{"formula": "Ta5Mo3", "sg": "C2/m", "xc": "BEEF-vdW", "density of states within about 0.4 eV of the Fermi energy [states/eV per atom]": 0.815}
{"formula": "BaAgSi", "sg": "Immm", "case": "point defect Si_Ag^0, 24-atom cell", "xc": "r2SCAN", "density of states within about 0.4 eV of the Fermi energy [states/eV per atom]": 0.550}
{"formula": "Hf2Mo3Cr", "sg": "R-3m", "xc": "LDA", "density of states within about 0.4 eV of the Fermi energy [states/eV per atom]": 0.669}
{"formula": "HfTaPtS6", "sg": "Cm", "xc": "BEEF-vdW", "density of states within about 0.4 eV of the Fermi energy [states/eV per atom]": 0.418}
{"formula": "LaHfCo10", "sg": "Pmmm", "case": "point defect La_i^0, 24-atom cell", "xc": "PBEsol", "density of states within about 0.4 eV of the Fermi energy [states/eV per atom]": 1.354, "spin polarisation of the electronic states near the Fermi level [%]": -53.65, "net spin magnetisation per cell [μB]": 22.75, "maximum local spin moment [μB]": 1.522}
{"formula": "Mg4Ag2Cu", "sg": "R-3m", "case": "point defect Al_Mg (11-fold site), 1 in 16", "xc": "LDA", "density of states within about 0.4 eV of the Fermi energy [states/eV per atom]": 0.315}
{"formula": "Pt9CuZn2", "sg": "P4/mmm", "case": "point defect Mg_Zn, 1 in 8", "xc": "PBEsol", "density of states within about 0.4 eV of the Fermi energy [states/eV per atom]": 0.758}
{"formula": "BaCu4P2", "sg": "R-3m", "case": "point defect Pb_Cu (6-fold site), 1 in 16", "xc": "HSE06", "density of states within about 0.4 eV of the Fermi energy [states/eV per atom]": 0.137}
{"formula": "ZrTa3Ga2", "sg": "Fmm2", "case": "point defect Hf_Ta (next to 4 Ga, 8 Ta and 3 Zr), 1 in 18", "xc": "r2SCAN+SOC", "density of states within about 0.4 eV of the Fermi energy [states/eV per atom]": 0.456}
{"formula": "Zr2TiMo3N6", "sg": "P312", "case": "S substituting for N, 1 in 18", "xc": "PBEsol", "density of states within about 0.4 eV of the Fermi energy [states/eV per atom]": 0.355}
{"formula": "ScAg2Sb", "sg": "P4/mmm", "case": "point defect Sb_Sc^0, 32-atom cell", "xc": "r2SCAN+SOC", "density of states within about 0.4 eV of the Fermi energy [states/eV per atom]": 0.301}
{"formula": "Ti7C2N5", "sg": "R-3m", "xc": "HISS", "density of states within about 0.4 eV of the Fermi energy [states/eV per atom]": 0.265}